DFT results

Formula & System & Theory & Remark & Result \\
\hline
amorphous HfO2 with 6.7 OH groups/nm² & I atom (bonded to Hf, and to Hf of the surface) of intact adsorbed HfI4, coverage 0.84 per nm² & HSE06 ΔSCF on r²SCAN+rVV10 geometries & its lab check passed, but had no case like this; one small patch, and a learned potential made the glass & I 3d5/2 core-electron binding energy (CEBE) from the adsorbate-free substrate's vacuum level on a scale anchored to one measured line 623.61 eV \\
clean Cu(111) vs. amorphous SiO2 with 4.1 OH/nm² & initial uptake of dichlorobis(cyclopentadienyl)hafnium after the inhibitor bis(dimethylamino)dimethylsilane (100 Pa; a full layer wherever it stays), precursor at 10 Pa & transition-state theory on rev-vdW-DF2//r²SCAN+rVV10 (no better than guessing on published processes) & this method missed its lab check on sticking probabilities; first steps on ideal surfaces, not a film's selectivity; one patch of a glass that a learned potential made; the limits are for a further step that takes 1 s or no time; the reference surface relaxed to a lower form; the slab has a lower form; this approach missed its lab check on selectivity; uptake on Cu(111) may be too high; uptake on SiO2 may be too high & lower bound on log10 of the ratio of uptake rates, Cu(111) to SiO2, at 150 °C 9.9; lower bound on log10 of the ratio of uptake rates, Cu(111) to SiO2, at 250 °C 6.9; upper limit of the log10 uptake-rate ratio Cu(111)/SiO2 at 150 °C 16.8; upper limit of the log10 uptake-rate ratio Cu(111)/SiO2 at 250 °C 13.9 \\